Computed values

formula & space group & case & method & remark & result & lab value \\
\hline
CrWN$_{2}$ & Cm, monoclinic & Ni-for-Cr substitution, 1 out of 8 & PBEsol+DMFT & - & largest long-lived d-shell local moment in the paramagnetic state 2.671 Bohr magnetons; maximum instantaneous local moment of a d shell 2.976 Bohr magnetons & - \\
Na2ScSbTe4 & P2/m & neutral Te-on-Sb antisite, 32-atom cell & HSE06 & - & calculated largest gap near E$_{F}$ 0.941 eV; calculated E$_{gap}$ (HOMO-LUMO) 0.000 eV & - \\
CoPtNi2Al4 & P4mm & - & HSE06 & doubtful: it includes the strain energy of another functional's geometry & formation enthalpy -0.78 eV per atom & - \\
Mg$_{2}$ScCu & C2/m, monoclinic & Li-for-Mg substitution (12-fold site), 1 out of 16 & SOGGA & - & electronic density of states near the Fermi level (within about 0.4 eV) 0.693 states/eV per atom & - \\
L12 TiRh$_{3}$ & - & Zn-for-Rh substitution, 1 out of 24 & vdW-DF3-opt1 & - & electronic density of states near the Fermi level (within about 0.4 eV) 0.870 states/eV per atom & - \\
ordered In$_{0.5}$Ga$_{0.375}$Al$_{0.125}$As & Pm, monoclinic & neutral In-on-Ga antisite (site 1 of 3), 32-atom host supercell, chemical potentials taken from the elemental phases & HSE06 & doubtful: it includes the strain energy of another functional's geometry & formation energy E$_{f}$ 0.27 eV & - \\
antifluorite magnesium silicide & - & - & PBEsol & - & cell length a 6.322 Å & a = 6.35 Å (cF12) \\
TiRh$_{5}$Zn$_{2}$ & I4/mmm, tetragonal & (100) surface, 9.8 Å thick & BEEF-vdW & doubtful: it includes the strain energy of another functional's geometry & E$_{surf}$ 1.95 J/m^2 & - \\
Ti$_{4}$Fe$_{2}$As$_{3}$ & Amm2, orthorhombic & - & r2SCAN & - & total magnetic moment per atom 0.45 μB per atom & - \\
Nb4CoP & P4/mcc & Te substituting for P, 1 in 4 & AM05 & doubtful: it includes the strain energy of another functional's geometry & energy of substitution 3.19 eV & - \\
SnPt$_{3}$S$_{4}$Se$_{4}$ & Cm, monoclinic & two-dimensional (2D) nanosheet, 1 layer thick & rVV10 & - & energy of cleavage 0.42 J/m^2 & - \\
ZrTi$_{4}$VN$_{6}$ & P1, triclinic & neutral vanadium-on-Ti antisite (site 4 of 4), 36-atom simulation cell & HSE06 & - & electronic density of states near the Fermi level (within about 0.4 eV) 0.282 states/eV per atom & - \\
Ga3P2As & P3m1 & Sn substituting for Ga (site 2 of 6), 1 in 24 & PBEsol+D3(BJ) & doubtful & cell spin magnetic moment 0.002 Bohr magnetons; maximum atom-resolved spin moment 0.000 Bohr magnetons & - \\
Ta$_{3}$MnRu$_{2}$ & P4/mmm, tetragonal & - & PBEsol & - & elastic stiffness constant C$_{33}$ 362.1 GPa; elastic stiffness constant C$_{44}$ 81.85 GPa; ν$_{VRH}$ 0.343; isotropic aggregate V$_{P}$ 5.123 km s⁻¹; speed of sound (shear waves, polycrystal) 2.503 km s⁻¹; elastic Debye temperature θ$_{D}$ 339.8 K & - \\
HfTi7N8 & C2/m & Zr substituting for Ti (site 4 of 4), 1 in 21 & r2SCAN & - & cell length a 6.073 Å; unit cell dimension b 8.590 Å; lattice parameter c 6.082 Å; mean dopant–neighbour distance over the 6 closest atoms 2.190 Å; relative change in volume per atom 1.319 % & - \\
Mg$_{5}$RhAg & P4/mmm, tetragonal & Ni-for-Rh substitution, 1 out of 4 & optB86b-vdW & - & electronic density of states near the Fermi level (within about 0.4 eV) 0.426 states/eV per atom & - \\
Zr6Ru5Pd & Immm & (001) surface, 6.9 Å film & vdW-DF3-opt2 & - & calculated electronic band gap 0.00 eV & - \\
YRh$_{2}$B$_{2}$C & I4/mmm, tetragonal & (100) surface, 9.4 Å thick & r2SCAN & - & work function Φ 4.23 eV & - \\
CoPd$_{3}$Zr$_{2}$Si$_{4}$ & C222, orthorhombic & - & LDA+SOC & - & calculated electronic band gap 0.00 eV & - \\
YSc2InN4 & Imma & (110) surface, 4.6 Å film & SevenNet-l3i5 (machine-learned potential) & - & E$_{surf}$ 0.80 J/m^2 & - \\
In2AlP2Sb & Cm & Sn substituting for Sb, 1 in 5 & r2SCAN & - & calculated E$_{gap}$ (HOMO-LUMO) 0.000 eV & - \\
TaRuGe & P-6m2 & (11-20) surface, 10.6 Å film & r²SCAN+rVV10 & - & electronic density of states near the Fermi level (within about 0.2 eV) 0.777 states/eV per atom & - \\
Ta2NbWC4 & R3m & (11-20) surface, 7.8 Å film & r²SCAN+SOC & - & electronic density of states near the Fermi level (within about 0.2 eV) 0.388 states/eV per atom & - \\
Mn$_{2}$Ge & P6$_{3}$/mmc, hexagonal & - & optB86b-vdW & - & electronic density of states near the Fermi level (within about 0.4 eV) 0.988 states/eV per atom; spin polarisation in the vicinity of the Fermi level -10.63 %; maximum atom-resolved spin moment 2.119 Bohr magnetons & - \\